DFT results

[r2SCAN meta-GGA] orthorhombic LaYSi2H2 [No. 38]: phonon-limited resistivity at 300 K along the best direction in r2SCAN = 16.47 μΩ cm, ratio of the highest to the lowest resistivity by direction in r2SCAN = 2.11, phonon-limited resistivity at 77 K by Ziman's formula in r2SCAN = 2.96 μΩ cm, rise of the phonon-limited resistivity with temperature at 300 K = 0.43 % per K, Drude lifetime of the electrons at 300 K in r2SCAN = 21.4 fs, plasma energy in r2SCAN = 3.08 eV